- amorphous In-Ga-Zn oxide (In:Ga:Zn = 1:2:1), O atom (neighbours Ga at 1.83 Å (which has 4 O), Zn at 1.95 Å (4 O), In at 2.21 Å (6 O), Zn at 2.26 Å (4 O); 2.95 Å from the defect) at an O vacancy (charge 0; the missing O was bonded to 1 In, 1 Ga and 1 Zn; nearest metals Ga at 1.6 Å, Zn at 1.8 Å, In at 2.0 Å, Zn at 3.4 Å and Ga at 3.5 Å): LAK ΔSCF on r2SCAN geometries (remark: not checked against measurements; a learned potential made the glass) core-electron binding energy shift ΔCEBE of O 1s from the O mean in the defect-free film -0.07 eV
- Al (aluminum) in Fm-3m, cubic, H_i-N_i defect pair, pair at 3.36 Å in a cell of 108 lattice sites, no bridging host atoms, 4 Al in the first shell of H, 4 in that of N: r²SCAN (remark: not checked against measurements) binding energy of the complex (positive if association is favoured) 0.035 eV
- α-cristobalite SiO2(101) surface with 4.9 single silanols/nm², etch step (*O)2Si(OH)2 + H2O(g) + NH3(g) → (*O)Si(OH)3 + *OH + NH3(g) (H2O breaking the Si-O back bond, with NH3 as the proton's relay; once the site has reacted with 1 H2O), A_cell = 1.63 nm²: HSE06-D3(BJ)//r2SCAN+rVV10 with a CCSD(T) cluster correction (remark: not checked against measurements) total adsorption energy of the two co-adsorbed reactants (negative for exothermic adsorption) -1.27 eV, E(separated products) − E(separated reactants) -0.05 eV, reaction energy ΔE_r (free reactants to adsorbed products, desorption excluded) -0.72 eV
- reaction Al(CH3CH(CH2)CH3)2* + TiCpCl3* → Al(CH3CH(CH2)CH3)2Cl* + TiCpCl2* on Al-terminated γ-TiAl(110): harmonic transition-state theory on r2SCAN+rVV10//rev-vdW-DF2 (remark: the same calculation in rev-vdW-DF2 missed its lab check on barriers; the energy of spin polarization is rev-vdW-DF2's; only an estimate, as no saddle converged; the slab's lower magnetic state isn't used) log10 of the forward rate coefficient in s⁻¹ per surface site at 200 °C, for unit coverages of the reactants 5.9, log10 of the forward rate coefficient in s⁻¹ per surface site at 300 °C, for unit coverages of the reactants 6.8, log10 of the forward rate coefficient in s⁻¹ per surface site at 400 °C, for unit coverages of the reactants 7.5, log10 of the reverse rate coefficient in s⁻¹ per surface site at 300 °C, for unit coverages of the reacting species -1.3
- diamond cubic silicon, H interstitial adjacent to a Pt substitutional, spin state with total moment 1 μB for defect charge 0 and 0 μB for defect charge -1: HISS (remark: the spin is unsure; other motions may carry the capture; the carrier changes its orbital on the way; such barriers missed their lab check, and real ones can be far lower) ΔE_b for e⁻ capture (Marcus), initial charge state 0 0.26 eV
- amorphous ZrO2 on an amorphous SiO2 substrate, O atom (bonded to 2 Si at 1.70 to 1.71 Å and 1 Zr at 2.36 Å; 1.4 Å into the amorphous SiO2 from the interface) in a stack: r2SCAN ΔSCF on HSE06 geometries (remark: atoms' shifts narrowly missed their lab check; one small model of the interface; includes this model's interface dipole) O 1s BE shift (reference: mean peak position inside the amorphous ZrO2 film) 2.30 eV
- dissociation of adsorbed CoH into adsorbed Co and H on Si-terminated CoSi2(111): harmonic transition-state theory on rev-vdW-DF2 (remark: this method missed its lab check on barriers) 200 °C forward rate constant, log10(k/s⁻¹) 11.3, 300 °C forward rate constant, log10(k/s⁻¹) 11.6, 400 °C forward rate constant, log10(k/s⁻¹) 11.9, log10 of the reverse rate coefficient in s⁻¹ per surface site at 300 °C, for unit coverages of the reacting species 11.0
- gas-phase dissociative electron attachment e⁻ + MgCl(NMe2) → MgCl⁻ + NMe2: ωB97M-V//ωB97X-D3(BJ) (remark: not checked against measurements) E_th (thermochemical, 0 K) 1.25 eV
- β-Si3N4(0001) with 6.0 OH and 6.0 NH per nm², carrying the product of O-H* + MoO2Br2 → O-MoO2Br* + HBr, H2 adsorbed, in-plane cell area 1.50 nm²: r2SCAN+rVV10 (remark: not checked against measurements; the reference surface relaxed to a lower form; the slab has a lower form) adsorption energy for molecular (undissociated) adsorption, negative if favorable -0.08 eV
- Sc(Me-amd) adsorbed on Al/Sc-terminated Al3Sc(111), Me-amd: N,N'-dimethylacetamidinate: RPBE//rev-vdW-DF2 (remark: the same calculation in rev-vdW-DF2 missed its lab check) formation energy relative to Sc(s), CH4(g), NH3(g) and H2(g) 3.70 eV
- initially clean anatase TiO2(101) after substitution of 7.8 O atoms per nm², each by 2 Cl, removal of one surface atom as TiCl4(g), 1.16 nm² slab cell: HSE06//r2SCAN+rVV10 (remark: not checked against measurements; a rebuilt layer, which a real surface needn't reach; an upper bound) energy cost of removal at the easiest site found, with any ligands abstracted from the surface 1.24 eV
- the reaction BO* → B* + O* on Ir(111): harmonic transition-state theory on optB88-vdW//rev-vdW-DF2 (remark: the same calculation in rev-vdW-DF2 missed its lab check on barriers) 200 °C forward rate constant, log10(k/s⁻¹) -12.7, 300 °C forward rate constant, log10(k/s⁻¹) -8.5, 400 °C forward rate constant, log10(k/s⁻¹) -5.6, log10 of the reverse rate coefficient in s⁻¹ per surface site at 300 °C, for unit coverages of the reacting species 3.1
- gaseous MoCl3(NEtMe), name: trichloro(ethylmethylamido)molybdenum: binary-encounter-Bethe (BEB) theory on Hartree-Fock orbitals with an ωB97M-V threshold (remark: not checked against measurements; Hartree-Fock's electronic state may differ from DFT's) k_iz (Maxwellian, T_e = 2 eV) 4.5e-16 m³/s, k_iz (Maxwellian, T_e = 3 eV) 3.8e-15 m³/s, k_iz (Maxwellian, T_e = 5 eV) 2.7e-14 m³/s, k_iz (Maxwellian, T_e = 10 eV) 1.5e-13 m³/s
- reaction Rh(CH3C(O)CHC(CH2)O)(acac)2* → Rh(acac)2* + CH3C(O)CHC(CH2)O* on Rh(111) precovered with 15.9 Si per nm², 1.57 nm² cell, acac: acetylacetonate: r2SCAN+rVV10//rev-vdW-DF2 (remark: this method puts whole depositions too far uphill; the slab's lower magnetic state isn't used) ΔE_r (each adsorbed species calculated separately) -2.60 eV
- cyclo[C(CH2CH3)(SiCl3)CHCHCHCH] adsorbate on the Ni-terminated δ-Ni2Si(100) facet (axes b < a < c): optB88-vdW//rev-vdW-DF2 (remark: the same calculation in rev-vdW-DF2 missed its lab check on binding energies) harmonic Gibbs free energy of adsorption at 10 Pa and 200 °C -0.47 eV, harmonic Gibbs free energy of adsorption at 10 Pa and 300 °C -0.16 eV, harmonic Gibbs free energy of adsorption at 10 Pa and 400 °C 0.15 eV
- amorphous InGaZnO4 (cooled at 3 K/ps), In atom (bonded to 6 O; 3.25 Å from the defect) at an O vacancy (charge +2; the missing O was bonded to 3 Ga; nearest metals Ga at 1.7 Å, Ga at 2.1 Å, Ga at 2.7 Å, Ga at 2.7 Å and In at 3.3 Å): LAK on r2SCAN geometries (remark: such values missed their lab check, which had only other elements; a learned potential made the glass; includes a lasting rearrangement of the glass) quadrupole coupling constant C_Q of ¹¹⁵In -136 MHz
- free-standing (010) slab of monoclinic (P21/c) Hf0.5Zr0.5O2 with 6 cation layers, alternating Hf and Zr planes, 1 O per surface per 27 Å² cell replaced by 2 F each: HSE06 on r2SCAN+rVV10 geometries (remark: this method missed its lab check; the k-mesh can miss a band edge) E_vac − E_VBM(bulk) on the side with the higher vacuum level 9.06 eV, ionization energy from the bulk VBM at the surface with the lower vacuum level 8.76 eV
- Mo(CO)6 precursor or reactant on an unpassivated β-Mo2N(001) surface, molecular adsorption, coverage 0.69 nm⁻²: r2SCAN+rVV10 (remark: this method missed its lab check; the surface is metastable, as it has a lower form; at best metastable, as a reacted form is lower in r2SCAN+rVV10) energy of adsorption, negative when adsorption is favorable -3.70 eV
- the Σ5 (11 7 0)/(13 1 0)[001] asymmetric tilt grain boundary in bcc Mo: LAK + Landauer transport (remark: the same calculation in r2SCAN missed its lab check) area-normalized resistance 0.928 fΩ m², mean electron reflectance with the (11 7 0) grain as the incident side 51.2 %, mean electron reflectance with the (13 1 0) grain as the incident side 53.1 %, Landauer conductance per unit cross-sectional area 0.5617 ×10¹⁵ S/m²
- RuAl (ruthenium aluminide) in Pm-3m, cubic, migration of the F interstitial: PBEsol + harmonic transition-state theory on rescaled r2SCAN geometries and vibrations (remark: not checked against measurements; rough, as the barrier is comparable to kT; most of the impurity would be trapped at vacancies, so a measured diffusivity would be lower) log10 diffusivity (m²/s, T = 100 °C) -8.5, log10 diffusivity (m²/s, T = 400 °C) -8.0, log10 diffusivity (m²/s, T = 800 °C) -7.8, diffusion activation energy Q (from the slope of the Arrhenius plot at 400 °C) 0.08 eV, log₁₀ of the diffusivity prefactor in m²/s at 400 °C -7.4
- 5-layer stack of WS2 in AbA BcB CbC AcA CaC stacking, site letters run upward through the stack, cations lowercase and anions uppercase: HSE06 on r2SCAN+rVV10 geometries (remark: not checked against measurements) ΔV (electrostatic potential averaged over atomic sites, layer 2 − layer 1, counted from the bottom) -42.2 mV, ΔV (electrostatic potential averaged over atomic sites, layer 3 − layer 2, counted from the bottom) 0.2 mV, ΔV (electrostatic potential averaged over atomic sites, layer 4 − layer 3, counted from the bottom) 49.4 mV, ΔV (electrostatic potential averaged over atomic sites, layer 5 − layer 4, counted from the bottom) -6.5 mV
- NiSi in Pnma, free-standing 0.84 nm thick (001) film, 12 atomic layers, both faces Si-terminated and cut 0.59 Å above the next Ni layer, with 5.9 H atoms/nm² adsorbed in an ordered layer on the top face, 300 K, current along [100]: RPBE on rescaled r2SCAN geometries (remark: not checked against measurements) ballistic conductance per unit width for a Fermi level shift of -0.2 eV 3.77 G₀/nm, ballistic conductance per unit width for a Fermi level shift of -0.1 eV 4.51 G₀/nm, ballistic conductance per unit width for a Fermi level shift of +0.1 eV 3.32 G₀/nm, ballistic conductance per unit width for a Fermi level shift of +0.2 eV 3.46 G₀/nm
- bare Cu(110) surface, reaction SiMe3(NMe2) → SiMe3* + NMe2* (dissociative adsorption), in-plane supercell area 1.08 nm²: r2SCAN+rVV10 (remark: this method missed its lab check on barriers; a lower path may exist) forward reaction barrier from the adsorbed state 1.49 eV, energy of the transition state above the separated reactants 0.19 eV, activation energy of the reverse reaction 1.32 eV, overall energy barrier (largest rise from any state to a later one) 1.49 eV
- cleavage of hydrogen from surface-bound SiHBr, with SiBr and H both staying adsorbed, on Mo3Si(110) terminated by silicon: rev-vdW-DF2 length of the breaking Si-H bond in the transition state 2.38 Å, ν_imag of the transition state (magnitude, slab frozen) 457 1/cm, net adsorbate charge at the transition state from Bader analysis -0.38 e, ZPE correction to E_a,fwd -0.06 eV